Calculated properties

the wet-etch step in which OH⁻, with N(CH3)4⁺ present, breaks the Si-Si bond of SiH2-Si on an edge of a ten-atom silicon cluster terminated by H (cluster model of the (100) Si face), in aqueous solution (extra explicit H2O: 3, etchant: 1 mol/L, preassociated, mechanism: associative) was studied in r2SCAN-D4/SMD//B3LYP-D4 (remark: this method missed its lab check), where its Gibbs energy barrier at 25 °C (largest rise from the reactants or any minimum reached first) equals 45.1 kJ/mol and its log10 of the Eyring rate per bond in s⁻¹ (25 °C, 1 mol/L of preassociated etchant) equals 4.9.
Within ωB97M-V/SMD//B3LYP-D4, the aqueous cleavage of the Si-O bond of Si(OSiH3)3-OH (a cluster model of SiO2) by water (helped by HF) (3 further explicit waters, etchant at 1 mol/L, associative path) (remark: this method missed its lab check) is found to have a Gibbs energy barrier at 25 °C (largest rise from the reactants or any minimum reached first) of 84.0 kJ/mol, a log10 of the Eyring rate per bond in s⁻¹ (25 °C, 1 mol/L of etchant) of -1.9 and a log10 of the second-order Eyring rate constant per bond in L mol⁻¹ s⁻¹ (25 °C, dilute limit) of -1.9.
the aqueous oxidation of the Si-H bond of SiH2(SiH3)-H (a cluster model of silicon) by H2O2 with NH3 (3 further explicit waters, etchant at 1 mol/L, its parts already together, multistep oxidation) was studied in LC-ωPBE-D3(BJ)/SMD//B3LYP-D4 (remark: this method missed its lab check), where its Gibbs energy barrier at 25 °C (largest rise from the reactants or any minimum reached first) equals 131.8 kJ/mol and its log10 of the Eyring rate per bond in s⁻¹ (25 °C, 1 mol/L of preassociated etchant) equals -10.3.
Within r2SCAN-D4/SMD//B3LYP-D4, aqueous acid attack by H3O⁺ on cluster-modeled CdS (Cd(OH)(H2O)2-SH) with hydrolytic Cd-S bond rupture (3 extra explicit H2O, [etchant] = 1 M, hydrolysis pathway) (remark: this method missed its lab check; the metal has fewer neighbors than in many solids, so may react far more easily than its film; the metal may hold too few waters; ωB97M-V's barriers on metals are below measured ones) is found to have a Gibbs energy barrier at 25 °C (largest rise from the reactants or any minimum reached first) of 52.3 kJ/mol and a log10 of the Eyring rate per bond in s⁻¹ (25 °C, 1 mol/L of etchant) of 3.6.
Within PBE0-D3(BJ)/SMD//B3LYP-D4, Ti-O bond scission by aqueous OH⁻ in Ti(OSiH3)2(OH)-OSiH3 (a model cluster for Ti silicate) (3 extra explicit H2O, [etchant] = 1 M, hydrolysis pathway) (remark: this method missed its lab check; the metal has fewer neighbors than in many solids, so may react far more easily than its film; the metal may hold too few waters; ωB97M-V's barriers on metals are below measured ones; forms with a further bridge, which can be much lower, were left out) is found to have a Gibbs energy barrier at 25 °C (largest rise from the reactants or any minimum reached first) of 26.8 kJ/mol and a log10 of the Eyring rate per bond in s⁻¹ (25 °C, 1 mol/L of etchant) of 8.1.
the aqueous cleavage of the Si-O bond of Si(OSiH3)(OH)2-OSiH3 (a cluster model of SiO2) by F⁻ (no further explicit waters, etchant at 1 mol/L, associative path) was studied in DLPNO-CCSD(T)/CBS//B3LYP-D4 plus ωB97M-V/SMD solvation (remark: this method missed its lab check; with so few waters the barrier may be far off), where its Gibbs energy barrier at 25 °C (largest rise from the reactants or any minimum reached first) equals 43.7 kJ/mol and its log10 of the Eyring rate per bond in s⁻¹ (25 °C, 1 mol/L of etchant) equals 5.1.
F⁻ attack on Si(OH)3-OH with Si–O bond breaking in aqueous medium (plus 4 explicit H2O, etchant conc. 1 M, proceeding associatively) was studied in ωB97M-V/C-PCM//B3LYP-D4 (remark: this method missed its lab check), where its Gibbs energy barrier at 25 °C (largest rise from the reactants or any minimum reached first) equals 63.2 kJ/mol and its log10 of the Eyring rate per bond in s⁻¹ (25 °C, 1 mol/L of etchant) equals 1.7.
Within ωB97M-V/C-PCM//B3LYP-D4, aqueous-phase B–O bond breaking in the BF2-OSi(OH)3 borosilicate-glass cluster model by two molecules of HF (extra explicit H2O: 3, etchant: 1 mol/L, preassociated, mechanism: associative) (remark: this method missed its lab check; rough, as its top isn't a saddle) is found to have a Gibbs energy barrier at 25 °C (largest rise from the reactants or any minimum reached first) of 82.3 kJ/mol and a log10 of the Eyring rate per bond in s⁻¹ (25 °C, 1 mol/L of preassociated etchant) of -1.6.
the aqueous cleavage of the Ta-O bond of TaO(OH)2-OTaO(OH)2 (a cluster model of Ta2O5) by F⁻ (3 further explicit waters, etchant at 1 mol/L, an alternative to the lowest path found, a path on which the metal first binds the new group) was studied in r2SCAN-D4/SMD//B3LYP-D4 (remark: this method missed its lab check; the metal has fewer neighbors than in many solids, so may react far more easily than its film; the metal may hold too few waters; ωB97M-V's barriers on metals are below measured ones; forms with a further bridge, which can be much lower, were left out), where its Gibbs energy barrier at 25 °C (largest rise from the reactants or any minimum reached first) equals 62.7 kJ/mol.
Within ωB97M-V/C-PCM//B3LYP-D4, Sn-O bond breaking by HF(aq) in SnO2 modeled as a Sn(OH)3-OSn(OH)3 cluster (6 additional explicit waters, etchant concentration 1 mol/L, via initial coordination of the entering group to the metal) (remark: this method missed its lab check; the vibrations don't confirm a saddle; the metal has fewer neighbors than in many solids, so may react far more easily than its film; the metal may hold too few waters; ωB97M-V's barriers on metals are below measured ones; forms with a further bridge, which can be much lower, were left out) is found to have a Gibbs energy barrier at 25 °C (largest rise from the reactants or any minimum reached first) of 59.6 kJ/mol and a log10 of the Eyring rate per bond in s⁻¹ (25 °C, 1 mol/L of etchant) of 2.4.
Within ωB97M-V/SMD//B3LYP-D4, the aqueous oxidation of the Si-Si bond of SiH2(OH)-SiH2BH3⁻ (a cluster model of boron-doped silicon) by peracetic acid (3 further explicit waters, etchant at 1 mol/L, a second alternative to the lowest path found, one-step oxidation) (remark: this method missed its lab check) is found to have a Gibbs energy barrier at 25 °C (largest rise from the reactants or any minimum reached first) of 104.1 kJ/mol.
Within PBE0-D3(BJ)/SMD//B3LYP-D4, Si-O bond breaking by H3PO4(aq) in SiO2 modeled as a Si(OH)3-OSi(OH)3 cluster (3 additional explicit water molecules, 1 M etchant, associative mechanism, second alternative to the lowest pathway found) (remark: this method missed its lab check) is found to have a Gibbs energy barrier at 25 °C (largest rise from the reactants or any minimum reached first) of 76.4 kJ/mol.
aqueous-phase Si–N bond scission by HF + H3O⁺ in the SiCN model cluster SiF3-NHCH3 (extra explicit H2O: 3, etchant: 1 mol/L, preassociated, mechanism: associative, path: alternative to lowest found) was studied in r2SCAN-D4/SMD//B3LYP-D4 (remark: this method missed its lab check; ωB97M-V's Si-N barriers are far below those from measured etch rates), where its Gibbs energy barrier at 25 °C (largest rise from the reactants or any minimum reached first) equals 74.2 kJ/mol.
aqueous-phase Si–N bond scission by HF + H3O⁺ in the SiBN model cluster SiF3-NHBH2 (extra explicit H2O: 3, etchant: 1 mol/L, preassociated, mechanism: associative) was studied in LC-ωPBE-D3(BJ)/SMD//B3LYP-D4 (remark: this method missed its lab check; ωB97M-V's Si-N barriers are far below those from measured etch rates), where its Gibbs energy barrier at 25 °C (largest rise from the reactants or any minimum reached first) equals 59.7 kJ/mol and its log10 of the Eyring rate per bond in s⁻¹ (25 °C, 1 mol/L of preassociated etchant) equals 2.3.
Within PBE0-D3(BJ)/SMD//B3LYP-D4, In-N bond breaking by H3PO4(aq) in InN modeled as an In(OH)2(H2O)-NHIn(OH)2(H2O) cluster (extra explicit H2O: 3, etchant: 1 mol/L, path: alternative to lowest found, mechanism: metal binds incoming group first) (remark: this method missed its lab check; the metal has fewer neighbors than in many solids, so may react far more easily than its film; the metal may hold too few waters; ωB97M-V's barriers on metals are below measured ones; forms with a further bridge, which can be much lower, were left out) is found to have a Gibbs energy barrier at 25 °C (largest rise from the reactants or any minimum reached first) of 72.6 kJ/mol.
Si(CH2CH2CF3)(CH3)2-OSiH3 (cluster model of a silylated oxide or low-k film) undergoing Si-O bond cleavage by HF in water (plus 3 explicit H2O, etchant conc. 1 M, proceeding associatively) was studied in r2SCAN-D4/SMD//B3LYP-D4 (remark: this method missed its lab check), where its Gibbs energy barrier at 25 °C (largest rise from the reactants or any minimum reached first) equals 102.3 kJ/mol and its log10 of the Eyring rate per bond in s⁻¹ (25 °C, 1 mol/L of etchant) equals -5.1.